Q: What does PBEsol give for a single Ru adatom on the Cu(100) surface whose outermost layer is one-quarter Mg (remark: the same calculation in r2SCAN+rVV10 missed its lab check on metal adatoms; the adatom is metastable, as it's lower once it enters or rearranges the surface; the added element's arrangement is assumed)?
A: The Ead, free-atom reference (negative for exothermic adsorption) is -4.559 eV.